ordered VMoSe₀.₅Te₃.₅ [P3m1] by HSEsol => maximum spin magnetic moment on a single atom 1.370 Bohr magnetons
SrPbMgH6 [P3m1], on the lattice of BaSrMgH6 by HSEsol => calculated band gap 2.31 eV